DFT results

Within r2SCAN, tantalum indium carbide (Ta4InC2) (Cmcm) is found to have a G-modulus of 87 GPa and a Young's modulus (Y) of 230 GPa.
Within r2SCAN, a pyrochlore Bi2O7Ru2(111) slab is found to have a specific surface energy of 1.0 J m-2.
The Zn interstitial (Zn_i) in zirconium niobium carbide (Zr3NbC4) (R-3m) was studied in r2SCAN, where its binding energy of an extra zinc atom to the host lattice equals -4.87 eV, its voltage for inserting one zinc atom equals -2.43 V, its effective volume of one added zinc atom equals 20.0 Å3 and its change in total magnetization of the cell upon insertion of one Zn atom equals 0.00 μ_B.
The C interstitial (C_i) in cobalt nickel silicide (CoNi3Si4) (P21/m) was studied in r2SCAN, where its binding energy of an extra carbon atom to the host lattice equals -2.77 eV, its effective volume of one added carbon atom equals 8.2 Å3 and its change in total magnetization of the cell upon insertion of one C atom equals 0.00 μ_B.